First-principles data

zinc-blende GaN (F-43m), -0.8% biaxial strain in the (001) plane by HSE06 -> calculated band gap 3.03 eV [experiment: unstrained GaN (zincblende, F-43m): band gap 3.23 eV (direct, modulated photoreflectance)]
Ge$_2$Si$_3$C$_3$ (P3m1), under +1.5% shear between [11$\bar{2}$0] and [1$\bar{1}$00] by HSE06 -> calculated band gap 0.00 eV
ScPt$_6$Cu (P4/mmm) by r2SCAN+SOC -> calculated band gap 0.00 eV
SnSiO$_4$ (Cmmm), +1% uniaxial strain parallel to [001] by RS-DDH -> calculated band gap 4.74 eV